## monoclinic W5Mn2 (space group C2/m)
PBEsol+DMFT results
maximum PM-phase persistent d-shell moment: 1.256 μB
max. instantaneous d moment: 2.296 μB
quasiparticle mass enhancement factor m*/mb: 2.054

## trigonal CdZnNaKSbP (space group P3m1)
hybrid DFT (HSE06) results
computed bandgap energy: 0.92 eV

## tetragonal CuMgP (space group P4/nmm)
BEEF-vdW results
wavenumber of the lowest-lying optical phonon at the Brillouin zone centre (negative if imaginary): 115.3 cm⁻¹

## tetragonal Hf5N4 (space group I4/m), -3.6% isotropic strain within the (110) plane
DFT (r2SCAN) results
remark: doubtful: the k-mesh, or the interpolation on it, may be too coarse
mean density of states in a window of roughly ±0.2 eV centred on EF: 0.404 states/eV per atom

## tetragonal ZnPd3Y2Si4 (space group P-4m2), -2% isotropic strain within the (001) plane
DFT (r2SCAN) results
out-of-plane strain normal to (001): 3.211 %

## monoclinic Cu4Ge2TeSSe4 (space group Cm), -1% isotropic strain within the (010) plane
HSE12 results
computed lowest direct bandgap: 1.294 eV

## rhombohedral Hf4Y3LaO14 (space group R-3m), -1.5% isotropic strain within the (0001) plane
DFT-PBEsol results
remark: doubtful
hole conductivity effective mass (directional harmonic mean): 0.753 m0

## antifluorite Mg2Si, under uniaxial strain of +2.4% in the [111] direction, other dimensions fixed
GW (G₀W₀@PBE) results
computed lowest direct bandgap: 2.139 eV
observed: unstrained Mg2Si (Fm-3m): smallest direct gap = 2.17 eV